Calculated properties

Crystal	System	Functional	Remark	Schottky barrier for electrons ΦBn (P away from the contact) [eV]	Electron injection barrier at the electrode to which the polarization points [eV]	Hole barrier height for polarization directed away from the interface [eV]	EF − EV at the interface that the polarisation points towards [eV]
shorted capacitor of polar (Pca21) Hf0.5Zr0.5O2 (001) on Ti-ended TiN(111) and under Mo(110)	8 cation planes thick, ordered alloy, rock-salt TiN and bcc Mo strained to fit the film, abrupt single-domain model, polarization counted from cubic fluorite, polarized toward the top interface	HSE06 band edges on the r²SCAN+rVV10 line-up	this method missed its lab check	1.44	2.05	4.33	3.73
a shorted capacitor of wurtzite Al0.86B0.14N (0001) between Si-ended CoSi2(111) electrodes	8 cation planes thick, ordered alloy with zigzag chains of the rarer cation, fluorite-type CoSi2 strained to fit the film, abrupt single-domain model	HSE06 band edges on the r²SCAN+rVV10 line-up	this method missed its lab check; the electrode is strained by up to 7.1%; an electrode reconstructed	2.86	3.14	3.07	2.79
ferroelectric Pca2_1 Hf0.5Zr0.5O2(001) film sandwiched between Mo(110) electrodes under short-circuit conditions	8 cation planes thick, ordered alloy, bcc Mo strained to fit the film, abrupt single-domain model, polarization counted from cubic fluorite, with Mg in place of all the outermost cations and 1 O removed for each outermost cation at its top interface, polarized away from the top interface	RPBE on r²SCAN+rVV10 geometries	the same calculation in HSE06 missed its lab check; the film became distorted at an interface	2.33	1.21	1.83	2.95
a shorted capacitor of tetragonal (P4mm) PbTiO3 (001) between Pt(001) electrodes	17 cation planes thick, ending in PbO, fcc Pt strained to fit the film, abrupt single-domain model, with Ba in place of all the outermost cations at its top interface, polarized toward the top interface	RPBE on r²SCAN+rVV10 geometries	the same calculation in HSE06 missed its lab check; carriers spilled into the film in r2SCAN+rVV10, so barriers and fields reflect a pinned band edge, not the interface	1.02	-0.13	0.71	1.86